Computed values

| Crystal | Space group | System | Functional | Bader charge on K for defect charge state q = +4 [e] | Bader charge on K for defect charge state q = +3 [e] | Bader charge on K for defect charge state q = +2 [e] | Bader charge on K for defect charge state q = 0 [e] |
|---|---|---|---|---|---|---|---|
| 3C-SiC | F-43m, No. 216 | K at the C position | r2SCAN | 0.71 | 0.71 | 0.71 | 0.71 |